compound & symmetry & system & method & remark & result \\
\hline
antiperovskite Mg$_{3}$NP & - & - & DFT-HSE06 & - & volume 14 A^3/atom \\
ordered Ga$_{0.5}$Al$_{0.5}$P$_{0.25}$Sb$_{0.75}$ & R3m & - & r2SCAN+SOC & - & density of states within about 0.2 eV of the Fermi energy 0.024 states/eV per atom \\
scandium oxysulfide & C2/c & - & DFT-PBEsol & - & min. optical phonon freq. at Γ (imag. as negative) 93.86 cm^-1; mean clamped-ion dielectric constant 6.649; direction-averaged n(0) 2.579 \\
Mo1 Ta1 W2 & Fm$\bar{3}$m & - & LAK & - & computed band gap E$_{g}$ 0.0 eV \\
Ni1 V2 & P$\bar{3}$m1 & - & DFT-HSE06 & - & volume 12 A^3/atom \\
Au1 Li1 Sc1 Tl1 & F$\bar{4}$3m & - & DFT-r2SCAN & doubtful: the gap is so narrow that the bands may be inverted & electron effective mass 0.71 m_e \\
Lu1 O2 Sn1 & C2/m & - & rVV10 & - & density of states within about 0.4 eV of the Fermi energy 0.134 states/eV per atom \\
Br1 Cl1 Sr1 & R$\bar{3}$m & (11$\bar{2}$0) plane strained biaxially by +1%, remaining dimensions unchanged & DFT-r2SCAN & - & computed band gap E$_{g}$ 5.2 eV \\